{"formula": "amorphous In-Ga-Zn-O (In:Ga:Zn = 2:1:3)", "case": "O atom (neighbours Ga at 1.92 Å (which has 5 O), Zn at 1.98 Å (5 O), Zn at 1.98 Å (4 O), Ga at 2.14 Å (4 O); 2.7 Å from the defect) at an O vacancy (charge 0; the missing O was bonded to 1 In, 1 Ga and 2 Zn; nearest metals Ga at 1.7 Å, In at 1.9 Å, Zn at 2.0 Å, Zn at 2.6 Å and Ga at 2.8 Å)", "xc": "r²SCAN with half a core hole", "remark": "such values missed their lab check; a learned potential made the glass; it may ionize in a larger cell", "chemical shift of the O K absorption edge onset vs. the same atom with the defect absent [eV]": -0.04, "ΔE_centroid (O K-edge XAS, relative to the same atom without the defect) [eV]": 0.03}
{"formula": "low-density amorphous structure of InGaZnO4 at 4.75 grams per cubic centimetre", "case": "O atom (of a hydroxyl; neighbours In at 2.18 Å (which has 5 O), In at 2.26 Å (5 O), In at 2.28 Å (5 O); H at 0.999 Å; 1.0 Å from the defect) at interstitial H (charge +1; as a hydroxyl; nearest metals In at 2.5 Å, In at 2.5 Å, Zn at 2.6 Å, In at 2.7 Å and In at 2.7 Å)", "xc": "LAK with a full core hole on r²SCAN geometries", "remark": "such values missed their lab check; a learned potential made the glass", "chemical shift of the O K absorption edge onset vs. the same atom with the defect absent [eV]": 2.09, "ΔE_centroid (O K-edge XAS, relative to the same atom without the defect) [eV]": 1.24}
{"formula": "amorphous indium-zinc oxide (2:1 In:Zn)", "case": "O atom (neighbours In at 2.00 Å (which has 4 O), In at 2.12 Å (6 O), In at 2.16 Å (6 O); 2.0 Å from the defect) at an O vacancy (charge +2; the missing O was bonded to 3 In and 1 Zn; nearest metals In at 2.0 Å, Zn at 2.4 Å, In at 2.5 Å, In at 2.6 Å and Zn at 3.2 Å)", "xc": "r²SCAN with a full core hole", "remark": "such values missed their lab check; a learned potential made the glass", "chemical shift of the O K absorption edge onset vs. the same atom with the defect absent [eV]": -0.08, "ΔE_centroid (O K-edge XAS, relative to the same atom without the defect) [eV]": 0.03}
{"formula": "amorphous In-Ga-Zn-O (In:Ga:Zn = 2:3:1)", "case": "O atom (of a hydroxyl; neighbours Ga at 1.96 Å (which has 5 O), Ga at 2.09 Å (5 O), In at 2.19 Å (6 O); H at 0.989 Å; 0.99 Å from the defect) at interstitial H (charge +1; as a hydroxyl; nearest metals Ga at 2.6 Å, Ga at 2.6 Å, In at 2.7 Å, Zn at 2.8 Å and Ga at 2.8 Å)", "xc": "LAK with a full core hole on r²SCAN geometries", "remark": "such values missed their lab check; a learned potential made the glass; includes a lasting rearrangement of the glass", "chemical shift of the O K absorption edge onset vs. the same atom with the defect absent [eV]": 2.19, "ΔE_centroid (O K-edge XAS, relative to the same atom without the defect) [eV]": 1.38}
{"formula": "amorphous gallium-zinc oxide (5:1 Ga:Zn)", "case": "O atom (neighbours Ga at 1.85 Å (which has 4 O), Ga at 1.92 Å (4 O), Ga at 1.97 Å (4 O); 1.42 Å from the defect) at an O vacancy (charge +2; the missing O was bonded to 3 Ga; nearest metals Ga at 2.0 Å, Ga at 2.2 Å, Ga at 2.2 Å, Ga at 3.1 Å and Ga at 3.6 Å)", "xc": "r²SCAN with half a core hole", "remark": "such values missed their lab check; a learned potential made the glass", "chemical shift of the O K absorption edge onset vs. the same atom with the defect absent [eV]": -0.08, "ΔE_centroid (O K-edge XAS, relative to the same atom without the defect) [eV]": -0.79}
{"formula": "amorphous In-Ga-Zn-O (In:Ga:Zn = 5:1:3)", "case": "O atom (of a hydroxyl; neighbours Ga at 1.97 Å (which has 4 O), In at 2.16 Å (5 O), Zn at 2.35 Å (5 O); H at 0.994 Å; 0.99 Å from the defect) at interstitial H (charge +1; as a hydroxyl; nearest metals Ga at 2.3 Å, In at 2.5 Å, Ga at 2.8 Å, In at 2.9 Å and Zn at 3.0 Å)", "xc": "r²SCAN with a full core hole", "remark": "such values missed their lab check; a learned potential made the glass; includes a lasting rearrangement of the glass", "chemical shift of the O K absorption edge onset vs. the same atom with the defect absent [eV]": 1.55, "ΔE_centroid (O K-edge XAS, relative to the same atom without the defect) [eV]": 1.07}
{"formula": "amorphous gallium-zinc oxide (1:1 Ga:Zn)", "case": "O atom (neighbours Ga at 1.88 Å (which has 4 O), Zn at 2.01 Å (4 O), Zn at 2.04 Å (4 O), Zn at 2.07 Å (4 O); 3.14 Å from the defect) at an O vacancy (charge +2; the missing O was bonded to 2 Ga and 1 Zn; nearest metals Ga at 3.0 Å, Zn at 3.0 Å, Ga at 3.0 Å, Ga at 3.0 Å and Ga at 3.7 Å)", "xc": "r²SCAN with a full core hole", "remark": "such values missed their lab check; a learned potential made the glass; includes a lasting rearrangement of the glass", "chemical shift of the O K absorption edge onset vs. the same atom with the defect absent [eV]": 0.91, "ΔE_centroid (O K-edge XAS, relative to the same atom without the defect) [eV]": 0.05}
{"formula": "amorphous Ga2O3", "case": "O atom (neighbours Ga at 1.83 Å (which has 4 O), Ga at 2.01 Å (5 O), Ga at 2.10 Å (5 O); 2.22 Å from the defect) at an O vacancy (charge +2; the missing O was bonded to 3 Ga; nearest metals Ga at 1.8 Å, Ga at 2.5 Å, Ga at 2.5 Å, Ga at 2.5 Å and Ga at 3.1 Å)", "xc": "r²SCAN with a full core hole", "remark": "such values missed their lab check; a learned potential made the glass; includes a lasting rearrangement of the glass", "chemical shift of the O K absorption edge onset vs. the same atom with the defect absent [eV]": -0.24, "ΔE_centroid (O K-edge XAS, relative to the same atom without the defect) [eV]": -0.56}
{"formula": "amorphous In-Ga-Zn-O (In:Ga:Zn = 1:3:6)", "case": "O atom (neighbours Ga at 1.84 Å (which has 4 O), Zn at 1.93 Å (4 O), In at 2.21 Å (6 O); 3.0 Å from the defect) at an O vacancy (charge +2; the missing O was bonded to 1 Ga and 3 Zn; nearest metals Zn at 2.0 Å, Zn at 2.0 Å, Ga at 2.2 Å, Zn at 2.8 Å and Ga at 3.0 Å)", "xc": "r²SCAN with a full core hole", "remark": "such values missed their lab check; a learned potential made the glass; includes a lasting rearrangement of the glass", "chemical shift of the O K absorption edge onset vs. the same atom with the defect absent [eV]": -1.17, "ΔE_centroid (O K-edge XAS, relative to the same atom without the defect) [eV]": -0.19}
{"formula": "amorphous In-Ga-Zn oxide (In:Ga:Zn = 1:1:4)", "case": "O atom (neighbours Zn at 1.99 Å (which has 4 O), Zn at 2.07 Å (3 O), In at 2.11 Å (5 O), In at 2.22 Å (6 O); 3.22 Å from the defect) at an O vacancy (charge 0; the missing O was bonded to 4 Zn; nearest metals Zn at 1.6 Å, Zn at 1.7 Å, Zn at 1.8 Å, Zn at 1.8 Å and Ga at 3.5 Å)", "xc": "r²SCAN with half a core hole", "remark": "such values missed their lab check; a learned potential made the glass", "chemical shift of the O K absorption edge onset vs. the same atom with the defect absent [eV]": -0.14, "ΔE_centroid (O K-edge XAS, relative to the same atom without the defect) [eV]": 0.07}
{"formula": "amorphous indium-zinc oxide (1:5 In:Zn)", "case": "O atom (neighbours Zn at 1.94 Å (which has 4 O), Zn at 1.95 Å (4 O), Zn at 1.97 Å (3 O), Zn at 2.01 Å (3 O); 2.65 Å from the defect) at an O vacancy (charge 0; the missing O was bonded to 4 Zn; nearest metals Zn at 1.5 Å, Zn at 1.8 Å, Zn at 2.0 Å, Zn at 2.4 Å and Zn at 3.2 Å)", "xc": "r²SCAN with a full core hole", "remark": "such values missed their lab check; a learned potential made the glass", "chemical shift of the O K absorption edge onset vs. the same atom with the defect absent [eV]": -0.17, "ΔE_centroid (O K-edge XAS, relative to the same atom without the defect) [eV]": -0.10}
{"formula": "amorphous indium-gallium oxide (2:1 In:Ga)", "case": "O atom (neighbours In at 2.09 Å (which has 6 O), In at 2.19 Å (6 O), In at 2.20 Å (6 O), In at 2.30 Å (5 O); 2.88 Å from the defect) at an O vacancy (charge +2; the missing O was bonded to 4 In; nearest metals In at 1.8 Å, In at 2.3 Å, In at 2.5 Å, In at 2.8 Å and Ga at 3.5 Å)", "xc": "r²SCAN with half a core hole", "remark": "such values missed their lab check; a learned potential made the glass; includes a lasting rearrangement of the glass", "chemical shift of the O K absorption edge onset vs. the same atom with the defect absent [eV]": -0.05, "ΔE_centroid (O K-edge XAS, relative to the same atom without the defect) [eV]": -0.15}
{"formula": "amorphous In-Zn oxide (In:Zn = 1:2)", "case": "O atom (of a hydroxyl; neighbours In at 2.15 Å (which has 6 O), In at 2.16 Å (5 O); H at 1.005 Å; 1.01 Å from the defect) at interstitial H (charge +1; as a hydroxyl; nearest metals Zn at 2.2 Å, In at 2.5 Å, In at 2.7 Å, Zn at 2.8 Å and Zn at 2.9 Å)", "xc": "LAK with a full core hole on r²SCAN geometries", "remark": "such values missed their lab check; a learned potential made the glass", "chemical shift of the O K absorption edge onset vs. the same atom with the defect absent [eV]": 1.87, "ΔE_centroid (O K-edge XAS, relative to the same atom without the defect) [eV]": 0.92}
{"formula": "amorphous gallium-zinc oxide (1:2 Ga:Zn)", "case": "O atom (of a hydroxyl; neighbours Zn at 2.03 Å (which has 4 O), Zn at 2.12 Å (4 O), Zn at 2.13 Å (4 O); H at 0.972 Å; 0.97 Å from the defect) at interstitial H (charge +1; as a hydroxyl; nearest metals Zn at 2.5 Å, Zn at 2.5 Å, Zn at 2.5 Å, Zn at 2.9 Å and Ga at 2.9 Å)", "xc": "r²SCAN with a full core hole", "remark": "such values missed their lab check; a learned potential made the glass", "chemical shift of the O K absorption edge onset vs. the same atom with the defect absent [eV]": 1.88, "ΔE_centroid (O K-edge XAS, relative to the same atom without the defect) [eV]": 0.81}
{"formula": "amorphous indium-gallium oxide (1:1 In:Ga)", "case": "O atom (neighbours Ga at 1.88 Å (which has 4 O), Ga at 1.98 Å (5 O), In at 2.20 Å (5 O), In at 2.61 Å (5 O); 2.25 Å from the defect) at an O vacancy (charge 0; the missing O was bonded to 3 In and 1 Ga; nearest metals In at 1.7 Å, In at 2.0 Å, In at 2.4 Å, Ga at 2.4 Å and Ga at 3.4 Å)", "xc": "LAK with a full core hole on r²SCAN geometries", "remark": "such values missed their lab check; a learned potential made the glass", "chemical shift of the O K absorption edge onset vs. the same atom with the defect absent [eV]": -0.46, "ΔE_centroid (O K-edge XAS, relative to the same atom without the defect) [eV]": -0.58}
{"formula": "amorphous In-Ga-Zn-O (In:Ga:Zn = 1:1:2)", "case": "hydroxyl's O at interstitial H (charge +1)", "xc": "r²SCAN with half a core hole", "remark": "such values missed their lab check; a learned potential made the glass; some sites include a lasting rearrangement of the glass", "average defect-induced shift in the oxygen K-edge absorption onset over the 4 sites with 1 Ga and 1 Zn bonded neighbours, each referenced to the same atom without the defect [eV]": 2.18, "average defect-induced shift in the oxygen K-edge absorption onset over the 7 sites with 2 In and 1 Zn bonded neighbours, each referenced to the same atom without the defect [eV]": 2.11, "average defect-induced shift in the oxygen K-edge absorption onset over the 3 sites with 1 In and 1 Ga bonded neighbours, each referenced to the same atom without the defect [eV]": 1.97, "shift of the O K-edge absorption onset relative to the same atom without the defect, mean over the 3 sites bonded to 1 In, 1 Ga and 1 Zn [eV]": 2.22, "average defect-induced shift in the oxygen K-edge absorption onset over the 9 sites with 1 In and 2 Zn bonded neighbours, each referenced to the same atom without the defect [eV]": 2.17, "O K-edge XANES onset-energy shift relative to the defect-free host at the same atom, averaged over the 3 sites coordinated by 3 Zn [eV]": 1.95}
{"formula": "amorphous In-Ga-Zn oxide (In:Ga:Zn = 3:2:1)", "case": "O atom (neighbours Ga at 1.83 Å (which has 4 O), Zn at 1.94 Å (4 O), In at 2.35 Å (6 O), In at 2.50 Å (6 O); 2.53 Å from the defect) at an O vacancy (charge +2; the missing O was bonded to 2 In and 1 Ga; nearest metals Ga at 2.3 Å, In at 2.5 Å, In at 2.6 Å, Zn at 2.9 Å and In at 3.1 Å)", "xc": "LAK with a full core hole on r²SCAN geometries", "remark": "such values missed their lab check; a learned potential made the glass", "chemical shift of the O K absorption edge onset vs. the same atom with the defect absent [eV]": -0.09, "ΔE_centroid (O K-edge XAS, relative to the same atom without the defect) [eV]": -0.17}
{"formula": "amorphous indium-gallium oxide (1:2 In:Ga)", "case": "O atom (of a hydroxyl; neighbours In at 2.13 Å (which has 6 O), In at 2.17 Å (6 O); H at 0.980 Å; 0.98 Å from the defect) at interstitial H (charge +1; as a hydroxyl; nearest metals Ga at 2.4 Å, In at 2.5 Å, Ga at 2.6 Å, In at 2.7 Å and Ga at 2.8 Å)", "xc": "r²SCAN with a full core hole", "remark": "such values missed their lab check; a learned potential made the glass", "chemical shift of the O K absorption edge onset vs. the same atom with the defect absent [eV]": 1.70, "ΔE_centroid (O K-edge XAS, relative to the same atom without the defect) [eV]": 1.01}
{"formula": "amorphous gallium-zinc oxide (2:1 Ga:Zn)", "case": "O atom (neighbours Ga at 1.84 Å (which has 4 O), Ga at 1.89 Å (3 O), Zn at 2.05 Å (4 O); 2.44 Å from the defect) at an O vacancy (charge 0; the missing O was bonded to 2 Ga and 1 Zn; nearest metals Ga at 1.4 Å, Ga at 1.7 Å, Zn at 2.1 Å, Ga at 3.5 Å and Ga at 3.8 Å)", "xc": "r²SCAN with half a core hole", "remark": "such values missed their lab check; a learned potential made the glass", "chemical shift of the O K absorption edge onset vs. the same atom with the defect absent [eV]": -0.04, "ΔE_centroid (O K-edge XAS, relative to the same atom without the defect) [eV]": 0.27}
{"formula": "amorphous In-Ga oxide (In:Ga = 1:5)", "case": "O atom (neighbours Ga at 1.82 Å (which has 4 O), Ga at 1.97 Å (4 O), In at 2.10 Å (5 O); 2.28 Å from the defect) at an O vacancy (charge +2; the missing O was bonded to 1 In and 2 Ga; nearest metals Ga at 2.2 Å, In at 2.3 Å, Ga at 2.7 Å, Ga at 2.9 Å and Ga at 3.3 Å)", "xc": "r²SCAN with half a core hole", "remark": "such values missed their lab check; a learned potential made the glass", "chemical shift of the O K absorption edge onset vs. the same atom with the defect absent [eV]": -0.80, "ΔE_centroid (O K-edge XAS, relative to the same atom without the defect) [eV]": -0.25}
{"formula": "amorphous In-Ga-Zn-O (In:Ga:Zn = 3:1:2)", "case": "O atom (neighbours Ga at 1.92 Å (which has 5 O), Zn at 2.07 Å (4 O), In at 2.12 Å (4 O), Zn at 2.25 Å (5 O); 3.31 Å from the defect) at an O vacancy (charge 0; the missing O was bonded to 3 In; nearest metals In at 1.9 Å, In at 1.9 Å, In at 2.3 Å, Zn at 3.5 Å and Zn at 3.5 Å)", "xc": "r²SCAN with a full core hole", "remark": "such values missed their lab check; a learned potential made the glass", "chemical shift of the O K absorption edge onset vs. the same atom with the defect absent [eV]": -0.59, "ΔE_centroid (O K-edge XAS, relative to the same atom without the defect) [eV]": 0.05}
{"formula": "amorphous In-Ga-Zn oxide (In:Ga:Zn = 4:2:3)", "case": "O atom (of a hydroxyl; neighbours In at 2.15 Å (which has 5 O), In at 2.34 Å (6 O), In at 2.52 Å (5 O); H at 0.978 Å; 0.98 Å from the defect) at interstitial H (charge +1; as a hydroxyl; nearest metals In at 2.6 Å, In at 2.7 Å, In at 2.8 Å, In at 2.9 Å and Ga at 3.1 Å)", "xc": "r²SCAN with half a core hole", "remark": "such values missed their lab check; a learned potential made the glass", "chemical shift of the O K absorption edge onset vs. the same atom with the defect absent [eV]": 2.38, "ΔE_centroid (O K-edge XAS, relative to the same atom without the defect) [eV]": 1.29}
{"formula": "amorphous In-Ga-Zn-O (In:Ga:Zn = 3:1:1)", "case": "O atom (of a hydroxyl; neighbours Zn at 1.98 Å (which has 4 O), In at 2.10 Å (5 O); H at 0.973 Å; 0.97 Å from the defect) at interstitial H (charge +1; as a hydroxyl; nearest metals Zn at 2.4 Å, In at 2.6 Å, In at 2.7 Å, In at 2.8 Å and In at 3.4 Å)", "xc": "r²SCAN with half a core hole", "remark": "such values missed their lab check; a learned potential made the glass", "chemical shift of the O K absorption edge onset vs. the same atom with the defect absent [eV]": 2.46, "ΔE_centroid (O K-edge XAS, relative to the same atom without the defect) [eV]": 1.32}
{"formula": "amorphous In-Ga-Zn-O (In:Ga:Zn = 5:1:6)", "case": "O atom (of a hydroxyl; neighbours Zn at 2.01 Å (which has 4 O), In at 2.21 Å (6 O), In at 2.22 Å (6 O); H at 0.984 Å; 0.98 Å from the defect) at interstitial H (charge +1; as a hydroxyl; nearest metals Zn at 2.4 Å, Ga at 2.5 Å, In at 2.7 Å, In at 2.7 Å and In at 3.0 Å)", "xc": "r²SCAN with a full core hole", "remark": "such values missed their lab check; a learned potential made the glass; includes a lasting rearrangement of the glass", "chemical shift of the O K absorption edge onset vs. the same atom with the defect absent [eV]": 1.59, "ΔE_centroid (O K-edge XAS, relative to the same atom without the defect) [eV]": 1.01}